Simulation summary

With DFT-r2SCAN, we obtain for the (010) facet of orthorhombic ScWO4 (space group Cmmm) (d_slab = 3.5 Å) a surface energy per unit area of 1.0 J m-2.

Calculations on chlorine substituting for nitrogen (site 1 of 3) in trigonal HfZrCN (space group P3m1) (1 out of 9) with MACE-MPA-0 (machine-learned potential) yield a ΔE_sub of 3.6 eV.

Calculations on the (110) facet of orthorhombic Ag2GeSbS4 (space group Pmn21) (d_slab = 10.3 Å) with DFT-PBEsol yield a surface energy per unit area of 0.1 J m-2.

Calculations on orthorhombic Ti3GaC (space group Cmmm) with DFT-r2SCAN yield an electronic density of states near the Fermi level (within about 0.4 eV) of 0.630 states/eV per atom.